DFT results

[ωB97M-V//ωB97X-D3(BJ)] the gas-phase dissociative ionization e⁻ + AsO2Cl → AsO2⁺ + Cl + 2 e⁻ (remark: not checked against measurements): thermochemical threshold energy at 0 K = 13.07 eV
[ωB97M-V//ωB97X-D3(BJ)] gas-phase DEA reaction e⁻ + RuCl → Ru⁻ + Cl (remark: not checked against measurements; unsure, as CCSD(T) disagrees; includes a large, rough spin-orbit shift; an atom's spin-orbit lowering may be too small): thermochemical threshold energy at 0 K = 3.00 eV